{"formula": "Hg2SnGeAs4", "sg": "I-4", "xc": "DFT (r2SCAN)", "volume [Å³ per atom]": 26.9}
{"formula": "BaSrGe2O6", "sg": "Fm-3m", "xc": "rigid-ion Morse (force field)", "volume [Å³ per atom]": 11.6}
{"formula": "LiCuGa2Se3S", "sg": "P1", "xc": "HSEsol", "volume [Å³ per atom]": 21.1}
{"formula": "HfNb2VN4", "sg": "P3m1", "xc": "hybrid DFT (HSE06)", "volume [Å³ per atom]": 10.2}